compound, symmetry, theory, colour CIELAB (L*), colour CIELAB (a*), colour CIELAB (b*), colour CIELAB (C*)
MgNiPt2, Cmmm, DFT-r2SCAN, 81, 1, 1, 2